Compound; Symmetry; Method; Remark; Result
zinc-blende MgSe; F-43m; r2SCAN+rVV10; -; mean atomic volume 26 Å³/atom
holmium silver titanium oxide HoAgTi2O6; Pm; HSE06; 4f levels left out; "calculated direct gap Eg^dir 2.92 eV; calculated SOC-corrected band gap 2.88 eV"
Al12BaCsLaLi4N16Sr; I-4; r2SCAN; -; mean atomic volume 12 Å³/atom
gadolinium chromium oxide Gd6CrO12; R-3; HSE06; -; calculated Eg 1.7 eV